- Au5Cu (010) (Amm2, #38), d_slab = 5.7 Å: PET-OMat-S (machine-learned potential) specific surface energy 0.7 J m⁻²